First-principles data

Ru₄NiPdAl₄ in Amm2 by AM05 (remark: doubtful: the cell and its end members may not have kept one structure) -> mixing enthalpy with respect to I4mm Ru₂NiAl₂ and I4mm Ru₂PdAl₂ 18.08 meV atom⁻¹